Simulation summary

r2SCAN meta-GGA gives RhPtGe2 [Pmn21] a 11 component of the elastic stiffness tensor in Voigt notation of 239 GPa, a 12 component of the elastic stiffness tensor in Voigt notation of 129 GPa, a 13 component of the elastic stiffness tensor in Voigt notation of 123 GPa, a 22 component of the elastic stiffness tensor in Voigt notation of 328 GPa, a 23 component of the elastic stiffness tensor in Voigt notation of 122 GPa and a 33 component of the elastic stiffness tensor in Voigt notation of 246 GPa.
r2SCAN+U gives FeAsO4 [P6_422] a site-averaged Fe spin moment (incl. induced contributions) of 5 Bohr magnetons.
r2SCAN+rVV10 gives Tl2BaO2 [R-3m] a bulk-to-shear modulus ratio of 2.52, a speed of longitudinal sound waves of 2.60 km/s, a vt of 1.33 km/s, an average elastic wave velocity vm of 1.49 km/s, a Debye characteristic temperature of 157 K and a minimal lattice thermal conductivity (k_min) of 0.37 W/m-K.
r2SCAN meta-GGA gives Ta3Se4 [C2/m] (remark: metallic, and in good metals electrons carry most of the heat) a bulk-to-shear modulus ratio of 1.63, a speed of longitudinal sound waves of 4.20 km/s, a vt of 2.44 km/s, an average elastic wave velocity vm of 2.70 km/s, a Debye characteristic temperature of 297 K and a minimal lattice thermal conductivity (k_min) of 0.69 W/m-K.
r2SCAN+U+rVV10 predicts that Cu2PtF6 [C2/c] has a Cu 3d partial density of states at the Fermi level per eV per Cu atom of 0.85, a Pt 5d partial density of states at the Fermi level per eV per Pt atom of 0.34 and a F 2p partial density of states at the Fermi level per eV per F atom of 0.047.
HSE06 hybrid DFT predicts that K2NiIO6 [C2/m] has a computed smallest direct band-gap energy Eg,dir of 2.81 eV and a computed Eg (with SOC) of 2.76 eV.
r2SCAN meta-GGA predicts that La3Pt2Zn4 [C2/m] has a 11 component of the elastic stiffness tensor in Voigt notation of 84.2 GPa, a 12 component of the elastic stiffness tensor in Voigt notation of 74.2 GPa, a 13 component of the elastic stiffness tensor in Voigt notation of 58.4 GPa, a 22 component of the elastic stiffness tensor in Voigt notation of 122 GPa, a 23 component of the elastic stiffness tensor in Voigt notation of 72.7 GPa and a 33 component of the elastic stiffness tensor in Voigt notation of 101 GPa.
r2SCAN+rVV10 gives Sr5As3F [I4/mcm] an As 4s electron count per atom (filled states) of 1.8, a centroid of the occupied As 4s PDOS (E_VBM = 0) of -9.47 eV, an As 4p electron count per atom (filled states) of 4.9, a centroid of the occupied As 4p PDOS (E_VBM = 0) of -1.44 eV, a F 2p electron count per atom (filled states) of 5.7 and a centroid of the occupied F 2p PDOS (E_VBM = 0) of -7.22 eV.
r2SCAN+rVV10 gives Sr5InSe6 [C2/m] an electron density-of-states effective mass of 5.2 m0, a conduction band effective density of states Nc at room temperature of 3e+20 cm^-3, an energy difference from the first conduction band to the next with the same spin of 1.13 eV, an effective mass of a hole (m*h) of 5.0 m0, a density-of-states mass md* for holes of 9.0 m0 and a Nv at room temperature of 6.8e+20 cm^-3.
r2SCAN meta-GGA gives BaCu2(TeO3)2Cl2 [P2_1] a G of 22.1 GPa, a Young's modulus of 56.8 GPa, a lateral contraction ratio ν of 0.29, a theoretical density of 4.98 g/cm³, a bulk modulus under hydrostatic loading of 43.3 GPa and an A^U of 1.2.
r2SCAN+U+rVV10 gives TlMnICl2 [P2_1/m] an atomic volume of 31.6 A^3/atom.
r2SCAN meta-GGA gives the 119Sn Mössbauer effect in Y6SnP2S3 [C2/m] a Sn IS vs. CaSnO3 or SnO2 of 1.96 mm/s, a Mössbauer quadrupole splitting of tin of -0.57 mm/s, a Vzz at the Sn nucleus of 6.85 ×10²¹ V/m² and an asymmetry parameter η of the Sn EFG tensor of 0.25.